Relaxed structures from a DFT study of Se on N's site at the threading mixed (a+c) dislocation in AlN (P63mc)

They can include metastable forms and reference structures, such as a clean host or a free molecule. Learned potentials proposed many of the starting structures, and made any amorphous part.

The defect in the dipole's cell (Al336N335Se, charge +1), relaxed in r2SCAN:
672
Lattice="18.421 -18.8895 1.8583 18.7425 18.8895 -2.6399 0 0 9.9566" pbc="T T T"
N 22.886 11.657 -1.557
N 16.706 11.746 -1.478
Al 27.478 7.236 -1.415
N 19.825 11.699 -1.436
N 15.294 14.51 -1.375
Al 25.927 9.855 -1.278
N 18.457 14.421 -1.259
N 21.546 14.376 -1.292
Al 24.428 7.211 -1.086
Al 13.514 9.947 -1.145
Al 26.064 4.583 -1.047
Al 15.118 7.205 -0.997
Al 22.868 9.873 -1.008
Al 24.452 12.519 -1.03
N 20.377 17.095 -0.985
N 17.291 17.154 -0.979
Al 18.261 7.216 -0.886
Al 21.365 7.204 -0.914
Al 16.659 9.923 -0.944
Al 19.784 9.897 -0.898
Al 15.142 12.661 -0.94
Al 27.892 2.037 -0.767
Al 16.84 4.516 -0.795
Al 19.96 4.521 -0.768
Al 23.036 4.523 -0.842
Al 18.297 12.601 -0.804
Al 21.399 12.569 -0.833
Al 34.478 0.973 -0.651
Al 31.401 1.248 -0.677
Al 24.85 1.857 -0.669
Al 18.686 1.823 -0.573
Al 21.773 1.825 -0.597
Al 16.945 15.333 -0.613
Al 20.058 15.279 -0.587
Al 29.575 -0.481 -0.516
Al 23.598 -0.867 -0.371
Al 26.67 -0.787 -0.375
N 31.866 4.672 -0.31
Al 18.891 18.001 -0.284
Al 25.482 -3.531 -0.093
Al 9.438 0.447 -0.071
Al 33.404 3.698 -0.099
N 30.395 -4.278 -0.008
N 7.097 4.409 -0.011
Al 28.663 -3.445 0.13
Al 3.489 0.85 0.059
Al 6.55 0.762 0.053
Al 27.219 -6.226 0.203
Al 13.169 -3.676 0.233
N 28.977 4.643 0.322
N 8.845 7.103 0.311
Al 5.439 3.514 0.391
N 10.376 4.27 0.484
N 27.433 7.251 0.464
N 10.426 9.925 0.469
Al 30.373 -6.119 0.558
N 8.709 -4.669 0.623
Al 8.627 3.423 0.604
N 25.89 9.881 0.606
Al 11.752 -6.369 0.703
Al 30.543 3.865 0.721
Al 7.215 6.197 0.708
N 11.973 7.118 0.66
N 7.164 -7.277 0.781
N 26.051 4.561 0.833
N 24.41 7.212 0.801
N 13.531 9.95 0.771
N 32.625 -1.584 0.896
Al 29.009 6.4 0.881
N 15.131 7.194 0.916
N 22.845 9.888 0.883
N 24.404 12.558 0.857
Al 10.24 -9.021 0.97
Al 10.26 -3.874 0.988
N 13.684 4.411 0.969
Al 10.377 6.121 1.049
N 18.27 7.209 1.017
N 21.364 7.201 0.981
Al 27.461 9.006 1.034
N 16.667 9.927 0.962
N 19.777 9.906 1.001
N 15.159 12.676 0.969
Al 32.225 -3.408 1.092
N 27.941 1.958 1.116
N 16.859 4.495 1.113
N 19.977 4.506 1.132
N 23.045 4.508 1.05
N 18.284 12.621 1.098
N 21.367 12.595 1.063
Al 8.733 -6.417 1.193
N 5.811 -4.579 1.156
N 31.423 1.389 1.218
N 24.877 1.826 1.23
Al 11.956 8.975 1.205
N 34.489 1.03 1.254
N 12.503 1.609 1.333
N 15.61 1.762 1.319
N 18.708 1.801 1.329
N 21.797 1.803 1.304
Al 25.976 6.348 1.304
N 20.009 15.316 1.313
N 16.906 15.357 1.291
N 29.552 -0.523 1.355
Al 27.617 3.747 1.389
Al 13.565 6.257 1.423
Al 24.401 8.985 1.364
Al 13.527 11.787 1.366
N 7.79 -1.974 1.493
N 20.533 -0.906 1.542
N 23.616 -0.896 1.529
N 26.677 -0.829 1.518
Al 12.172 3.435 1.548
Al 22.925 6.307 1.542
Al 15.084 9.023 1.463
Al 21.328 8.99 1.549
Al 22.903 11.651 1.532
N 4.717 -1.842 1.597
N 11.32 -1.332 1.633
N 14.354 -0.994 1.639
N 17.444 -0.918 1.575
Al 34.251 -0.806 1.595
Al 24.615 3.636 1.643
Al 16.719 6.315 1.6
Al 19.84 6.312 1.634
Al 18.223 9.013 1.58
Al 16.694 11.727 1.591
Al 19.824 11.686 1.643
N 18.846 18.043 1.614
N 19.2 -14.36 1.726
N 22.324 -14.406 1.707
Al 7.372 -3.755 1.719
N 22.357 -3.612 1.748
Al 31.313 -0.508 1.747
Al 15.329 3.583 1.722
Al 15.262 14.458 1.687
N 19.248 -3.611 1.765
N 25.496 -3.579 1.815
N 9.412 0.48 1.791
Al 18.455 3.615 1.779
Al 21.552 3.614 1.755
N 33.382 3.783 1.771
Al 18.435 14.39 1.814
Al 21.533 14.351 1.791
Al 18.829 -17.994 1.94
N 16.148 -14.277 1.883
N 24.088 -11.738 1.936
N 20.944 -6.309 1.886
N 24.086 -6.302 1.926
N 16.17 -3.628 1.87
N 6.557 0.807 1.941
Al 23.381 0.925 1.946
Al 26.481 1.005 1.885
Al 29.579 1.391 1.915
N 20.933 -11.735 1.951
N 17.829 -11.65 1.972
N 19.396 -8.968 2.044
N 22.595 -8.993 2.022
N 17.832 -6.295 1.967
Al 4.382 -3.652 1.971
N 28.68 -3.463 2.027
Al 14.13 0.836 2.015
N 3.506 0.887 1.956
Al 17.203 0.901 1.997
Al 20.289 0.912 1.982
Al 33.033 1.999 2.025
N 16.319 -8.975 2.13
N 25.725 -9.018 2.066
N 27.235 -6.249 2.112
N 13.147 -3.757 2.1
Al 17.273 17.113 2.095
Al 20.353 17.062 2.09
Al 20.728 -15.32 2.217
N 14.761 -11.609 2.245
N 14.769 -6.336 2.187
Al 19.024 -1.792 2.218
Al 22.113 -1.788 2.196
Al 25.208 -1.747 2.211
Al 28.299 -1.619 2.211
Al 11.171 0.52 2.179
Al 17.648 -15.279 2.296
Al 15.948 -1.815 2.29
Al 9.487 -1.498 2.334
Al 6.338 -1.031 2.274
Al 3.232 -0.937 2.328
N 5.456 3.557 2.296
N 13.252 -8.97 2.446
Al 20.823 -4.486 2.389
Al 23.956 -4.471 2.419
Al 12.9 -1.966 2.397
Al 22.514 -12.654 2.457
Al 19.334 -12.617 2.48
Al 20.988 -9.901 2.521
Al 22.522 -7.154 2.531
N 30.417 -6.126 2.48
Al 17.736 -4.486 2.466
N 8.635 3.429 2.492
N 30.408 3.706 2.492
Al 16.301 -12.546 2.642
Al 17.85 -9.895 2.638
Al 24.164 -9.946 2.585
Al 25.672 -7.18 2.615
Al 19.399 -7.144 2.559
N 11.706 -6.34 2.582
Al 27.134 -4.397 2.566
Al 8.19 1.584 2.649
N 7.234 6.221 2.619
N 11.72 -11.599 2.661
Al 16.33 -7.194 2.698
Al 14.712 -4.544 2.657
Al 5.109 1.723 2.654
Al 2.021 1.784 2.656
Al 27.278 -9.944 2.763
N 10.136 -3.658 2.76
Al 31.95 4.603 2.802
N 28.952 6.362 2.761
N 8.873 8.936 2.82
Al 14.815 -9.857 2.881
N 10.195 -8.996 2.85
Al 28.818 -7.11 2.875
N 27.417 8.981 2.917
Al 13.283 -12.49 3.033
Al 13.282 -7.205 3.008
N 32.171 -3.429 2.971
N 10.427 6.125 2.971
N 8.681 -6.364 3.072
Al 11.695 -4.55 3.096
Al 30.437 -4.29 3.078
Al 7.107 4.365 3.051
N 11.985 8.963 3.12
N 25.924 6.313 3.19
Al 11.773 -9.856 3.26
N 27.519 3.672 3.253
N 13.59 6.242 3.334
N 24.365 8.967 3.253
N 13.549 11.795 3.282
Al 10.252 -7.249 3.443
N 12.149 3.448 3.439
Al 29.085 4.619 3.44
N 22.886 6.281 3.436
Al 8.824 7.087 3.372
N 15.099 9.021 3.373
N 21.309 8.983 3.444
N 22.886 11.656 3.421
N 34.217 -0.768 3.487
N 24.55 3.593 3.534
N 16.713 6.3 3.505
N 19.815 6.294 3.534
N 18.219 9.012 3.483
Al 10.402 9.92 3.53
N 16.705 11.745 3.5
N 19.825 11.698 3.542
N 7.274 -3.669 3.585
N 31.293 -0.524 3.617
N 15.305 3.561 3.628
Al 10.432 4.297 3.572
Al 27.479 7.236 3.563
N 15.293 14.509 3.603
Al 8.826 -4.629 3.74
N 18.421 3.588 3.683
N 21.504 3.58 3.654
Al 11.96 7.128 3.72
Al 25.929 9.854 3.7
N 18.457 14.42 3.719
N 21.547 14.374 3.686
N 18.845 -17.954 3.841
N 23.331 0.882 3.847
N 26.432 0.956 3.787
N 29.536 1.332 3.804
Al 13.51 9.947 3.832
Al 7.21 -7.26 3.879
N 4.316 -3.605 3.862
N 14.104 0.8 3.91
N 17.167 0.865 3.896
N 20.245 0.874 3.882
N 33.023 2.049 3.905
Al 26.064 4.583 3.932
Al 24.429 7.21 3.893
Al 24.453 12.518 3.948
Al 32.626 -1.654 3.967
Al 13.663 4.453 4.03
Al 15.117 7.205 3.981
Al 16.658 9.923 4.034
Al 22.869 9.873 3.97
Al 15.141 12.661 4.039
N 20.378 17.092 3.992
N 17.29 17.152 3.998
N 20.745 -15.278 4.118
N 18.984 -1.831 4.117
N 22.074 -1.827 4.096
N 25.173 -1.792 4.111
N 28.258 -1.682 4.106
N 11.153 0.552 4.054
Al 23.036 4.523 4.136
Al 18.261 7.216 4.092
Al 21.365 7.203 4.064
Al 19.784 9.896 4.08
Al 21.399 12.567 4.146
N 17.658 -15.237 4.189
N 15.91 -1.857 4.185
N 9.429 -1.388 4.236
N 6.28 -0.975 4.176
N 3.179 -0.889 4.227
Al 27.891 2.036 4.211
Al 16.839 4.516 4.183
Al 19.96 4.52 4.211
Al 18.297 12.601 4.175
N 22.514 -12.62 4.337
Al 5.825 -4.603 4.253
N 20.795 -4.518 4.291
N 23.936 -4.503 4.324
N 12.882 -2.022 4.275
Al 34.478 0.973 4.326
Al 31.401 1.248 4.301
Al 24.849 1.856 4.31
N 19.344 -12.584 4.354
N 19.379 -7.165 4.432
N 22.511 -7.176 4.412
N 17.699 -4.52 4.357
Al 12.504 1.674 4.403
Al 15.594 1.794 4.394
Al 18.686 1.822 4.405
Al 21.773 1.824 4.382
Al 16.945 15.331 4.365
Al 20.058 15.277 4.391
N 16.294 -12.516 4.53
N 17.846 -9.883 4.51
N 20.983 -9.892 4.467
N 24.157 -9.936 4.47
N 25.669 -7.2 4.528
N 14.657 -4.582 4.54
N 27.127 -4.437 4.482
Al 29.574 -0.481 4.464
N 8.137 1.651 4.541
Al 17.358 -17.053 4.568
N 16.3 -7.211 4.586
Al 7.738 -2.051 4.592
Al 20.512 -0.882 4.619
Al 23.597 -0.87 4.608
Al 26.668 -0.792 4.604
N 1.979 1.829 4.555
N 5.067 1.773 4.552
Al 4.688 -1.88 4.674
Al 11.292 -1.212 4.73
Al 14.34 -0.949 4.715
Al 17.427 -0.889 4.653
N 31.867 4.674 4.668
Al 18.891 17.996 4.694
Al 19.233 -14.4 4.817
Al 22.351 -14.448 4.797
N 14.787 -9.861 4.766
N 28.842 -7.131 4.792
Al 19.236 -3.584 4.845
Al 22.338 -3.585 4.822
N 13.243 -12.503 4.911
Al 20.945 -11.765 4.889
Al 22.613 -8.977 4.945
N 13.234 -7.233 4.891
Al 25.474 -3.546 4.886
Al 9.439 0.447 4.908
Al 33.405 3.7 4.879
Al 16.202 -14.318 4.976
Al 24.095 -11.757 5.02
Al 19.382 -8.95 4.973
Al 20.939 -6.279 4.981
Al 24.075 -6.278 5.009
N 11.616 -4.631 4.965
N 30.393 -4.279 4.97
Al 16.168 -3.597 4.955
Al 3.491 0.848 5.034
Al 6.551 0.759 5.029
N 7.098 4.412 4.967
Al 17.854 -11.668 5.074
N 11.731 -9.879 5.141
Al 25.71 -9.017 5.14
Al 17.833 -6.272 5.059
Al 28.66 -3.448 5.108
Al 16.345 -8.973 5.227
Al 27.209 -6.232 5.179
Al 13.173 -3.679 5.212
Al 14.81 -11.633 5.338
N 10.199 -7.28 5.322
Al 14.789 -6.314 5.28
N 28.977 4.644 5.3
N 8.842 7.103 5.289
Al 5.443 3.511 5.364
N 27.434 7.251 5.442
N 10.424 9.926 5.445
Al 13.294 -8.982 5.538
Al 30.369 -6.12 5.536
N 10.377 4.271 5.462
N 8.71 -4.672 5.6
Al 8.628 3.425 5.582
N 11.972 7.119 5.638
N 25.891 9.882 5.584
Al 11.757 -6.37 5.681
Al 30.544 3.868 5.697
Al 7.21 6.201 5.688
N 13.53 9.95 5.749
Al 11.777 -11.626 5.76
N 7.165 -7.278 5.76
N 26.051 4.561 5.811
N 24.41 7.212 5.779
N 24.405 12.559 5.835
Al 10.245 -9.021 5.947
N 32.624 -1.585 5.874
N 13.684 4.411 5.947
Al 29.01 6.401 5.859
N 15.13 7.194 5.894
N 16.666 9.927 5.94
N 22.846 9.889 5.861
N 15.158 12.676 5.948
Al 10.262 -3.877 5.965
N 23.045 4.509 6.028
Al 10.375 6.122 6.027
N 18.27 7.209 5.996
N 21.364 7.201 5.959
Al 27.462 9.007 6.011
N 19.777 9.906 5.979
N 21.367 12.595 6.041
N 5.812 -4.581 6.134
Al 32.224 -3.409 6.069
N 27.942 1.959 6.094
N 16.859 4.495 6.091
N 19.977 4.506 6.11
N 18.284 12.621 6.077
Al 8.735 -6.419 6.171
N 34.486 1.025 6.231
N 31.423 1.388 6.196
N 24.877 1.826 6.209
Al 11.954 8.975 6.181
N 29.552 -0.522 6.334
N 12.503 1.609 6.311
N 15.611 1.762 6.297
N 18.708 1.801 6.307
N 21.797 1.803 6.282
Al 25.977 6.348 6.282
Al 24.402 8.985 6.343
Al 13.527 11.787 6.344
N 20.009 15.316 6.291
N 16.906 15.357 6.269
Al 27.618 3.748 6.366
Al 13.565 6.258 6.402
Al 15.084 9.024 6.44
N 17.319 -17.007 6.464
N 7.793 -1.979 6.47
N 20.533 -0.906 6.52
N 23.615 -0.896 6.507
N 26.677 -0.829 6.496
Al 12.172 3.436 6.526
Al 22.926 6.307 6.52
Al 21.329 8.99 6.527
Al 22.903 11.651 6.51
N 4.719 -1.847 6.574
N 11.322 -1.332 6.612
N 14.354 -0.994 6.616
N 17.445 -0.917 6.554
Al 34.25 -0.809 6.573
Al 24.615 3.636 6.621
Al 16.719 6.315 6.578
Al 19.84 6.312 6.612
Al 18.222 9.013 6.558
Al 16.693 11.727 6.57
Al 19.824 11.686 6.622
N 18.846 18.044 6.592
N 19.201 -14.36 6.71
N 22.327 -14.412 6.698
Al 7.374 -3.758 6.697
N 19.25 -3.612 6.745
N 22.354 -3.614 6.727
Al 31.312 -0.509 6.725
Al 15.329 3.583 6.701
Al 21.552 3.614 6.734
N 33.378 3.781 6.749
Al 15.262 14.458 6.665
N 20.933 -11.748 6.774
N 22.603 -8.989 6.837
N 16.171 -3.628 6.847
N 25.495 -3.579 6.793
N 9.414 0.477 6.769
Al 18.455 3.615 6.758
Al 18.435 14.39 6.793
Al 21.533 14.351 6.77
Al 18.829 -17.995 6.917
N 16.149 -14.274 6.861
N 24.079 -11.734 6.932
N 19.389 -8.965 6.859
N 20.946 -6.316 6.883
N 24.086 -6.303 6.912
Al 4.383 -3.655 6.949
N 6.564 0.794 6.917
N 3.51 0.879 6.933
Al 23.38 0.925 6.924
Al 26.481 1.005 6.862
Al 29.58 1.394 6.894
N 17.841 -11.645 6.969
Al 20.99 -9.905 6.996
N 25.717 -9.017 7.048
N 17.833 -6.296 6.951
N 28.679 -3.463 7.005
Al 14.13 0.836 6.993
Al 17.203 0.902 6.975
Al 20.289 0.912 6.96
Al 33.032 1.998 7.002
N 16.331 -8.975 7.114
N 27.234 -6.249 7.089
N 13.148 -3.757 7.079
Al 17.273 17.113 7.074
Al 20.352 17.063 7.069
Al 20.729 -15.323 7.191
N 14.764 -11.611 7.222
N 14.77 -6.337 7.164
Al 19.025 -1.793 7.196
Al 22.112 -1.789 7.174
Al 25.208 -1.747 7.187
Al 28.299 -1.618 7.188
Al 11.172 0.519 7.157
Al 17.649 -15.279 7.268
Al 15.949 -1.816 7.266
Al 9.489 -1.502 7.312
Al 6.341 -1.039 7.252
Al 3.234 -0.944 7.305
N 5.479 3.529 7.269
Al 19.372 -12.606 7.422
Al 22.478 -12.644 7.398
N 13.256 -8.97 7.421
Al 17.737 -4.488 7.438
Al 20.823 -4.492 7.373
Al 23.954 -4.473 7.391
Al 12.901 -1.966 7.374
Al 24.129 -9.919 7.532
Al 19.395 -7.188 7.499
Al 22.531 -7.197 7.474
N 30.416 -6.126 7.458
Al 27.133 -4.398 7.542
N 8.643 3.427 7.472
N 30.406 3.703 7.468
Al 16.308 -12.543 7.621
N 11.722 -11.598 7.639
Al 17.891 -9.87 7.592
Al 25.672 -7.181 7.591
N 11.707 -6.34 7.56
Al 14.713 -4.545 7.633
Al 8.192 1.581 7.626
Al 5.117 1.703 7.63
Al 2.024 1.768 7.634
N 7.236 6.219 7.597
Al 27.273 -9.945 7.733
Al 16.331 -7.194 7.673
N 10.136 -3.657 7.736
N 28.95 6.361 7.739
N 10.197 -8.995 7.827
Al 31.947 4.6 7.781
N 8.901 8.931 7.793
Al 14.82 -9.858 7.851
Al 28.817 -7.111 7.851
N 32.171 -3.429 7.949
N 10.43 6.122 7.95
N 27.414 8.98 7.895
Al 13.286 -12.489 8.011
Al 13.284 -7.205 7.985
Al 7.113 4.36 8.029
N 8.681 -6.363 8.05
Al 11.695 -4.55 8.074
Al 30.437 -4.291 8.056
N 11.993 8.962 8.098
Al 11.775 -9.855 8.237
N 27.519 3.673 8.231
N 25.923 6.313 8.168
N 24.364 8.968 8.231
N 13.592 6.242 8.312
Al 8.829 7.084 8.349
N 13.551 11.795 8.261
Al 10.253 -7.249 8.421
N 12.149 3.448 8.418
Al 29.084 4.619 8.418
N 22.886 6.282 8.414
N 15.102 9.02 8.351
N 21.309 8.983 8.422
N 34.217 -0.768 8.465
N 24.55 3.593 8.512
Al 10.432 4.294 8.55
N 16.714 6.3 8.483
N 19.815 6.295 8.512
N 18.22 9.012 8.461
Al 10.416 9.919 8.511
N 7.274 -3.668 8.563
N 31.293 -0.524 8.596
N 15.306 3.561 8.607
N 21.504 3.581 8.632
Al 8.827 -4.627 8.718
N 18.421 3.589 8.661
Al 11.962 7.127 8.699
N 18.845 -17.96 8.818
N 4.316 -3.605 8.84
N 23.331 0.884 8.825
N 26.433 0.959 8.764
N 29.537 1.333 8.784
Al 7.211 -7.26 8.858
Al 32.626 -1.654 8.945
N 14.103 0.802 8.888
N 17.167 0.867 8.874
N 20.246 0.876 8.86
N 33.023 2.049 8.882
N 11.152 0.553 9.033
Al 13.664 4.452 9.009
N 20.746 -15.297 9.097
N 18.986 -1.827 9.094
N 22.075 -1.824 9.074
N 25.176 -1.783 9.088
N 28.259 -1.68 9.084
N 17.642 -15.254 9.162
Al 5.825 -4.602 9.232
N 15.907 -1.852 9.161
N 9.428 -1.389 9.215
N 6.278 -0.974 9.155
N 3.178 -0.889 9.205
N 22.515 -12.674 9.31
N 19.342 -12.633 9.33
Se 20.994 -9.895 9.334
N 17.69 -4.498 9.33
N 20.796 -4.516 9.271
N 23.945 -4.477 9.297
N 12.881 -2.02 9.253
N 22.555 -7.156 9.394
N 19.341 -7.143 9.411
Al 12.503 1.675 9.381
Al 15.594 1.794 9.372
Al 17.353 -17.064 9.546
N 16.292 -12.517 9.507
N 17.806 -9.862 9.501
N 24.204 -9.913 9.458
N 25.681 -7.193 9.509
N 14.654 -4.578 9.518
N 27.13 -4.432 9.46
N 8.135 1.65 9.517
N 1.978 1.83 9.533
N 5.064 1.775 9.53
N 16.288 -7.204 9.568
Al 7.737 -2.05 9.571
Al 17.427 -0.887 9.631
Al 20.513 -0.879 9.597
N 14.758 -9.868 9.738
Al 4.687 -1.879 9.653
Al 11.291 -1.211 9.708
Al 14.338 -0.946 9.693
Al 22.377 -14.502 9.757
Al 19.212 -14.445 9.784
N 28.847 -7.131 9.771
Al 19.236 -3.579 9.821
Al 22.339 -3.579 9.8
N 13.24 -12.507 9.89
N 13.228 -7.233 9.871
Al 20.94 -6.283 9.943
N 11.613 -4.629 9.943
Al 16.161 -3.586 9.934
Al 16.198 -14.321 9.953
Al 24.095 -11.758 9.985
Al 17.855 -11.669 10.039
Al 17.806 -6.232 10.029
Al 24.103 -6.23 9.977
Al 20.942 -12.057 10.062
N 11.722 -9.88 10.119
Al 25.766 -9.015 10.114
Al 22.856 -8.837 10.133
Al 16.289 -8.97 10.201
Al 19.16 -8.817 10.162
Al 14.805 -11.637 10.316
N 10.196 -7.279 10.3
Al 14.778 -6.308 10.261
Al 13.279 -8.983 10.52
Al 11.774 -11.627 10.739
N 17.319 -17.007 11.443
